formula	symmetry	system	method	remark	result
yttrium indium gallium oxide (YInGa2O6)	P-3m1	ε_biax = -1.5% in the (0001) plane	DFT-PBEsol	-	calculated band gap 1.97 eV
InGaSe3	-	sheet	DFT-PBE	doubtful	ionization energy 6.20 eV
tantalum niobium nitride (Ta3Nb5N8)	Pm	at 4 GPa	DFT-PBEsol	-	density of states within about 0.4 eV of the Fermi level 0.196 states/eV per atom
CdTeMoO6	-	sheet	DFT (r2SCAN)	-	ionization energy 8.33 eV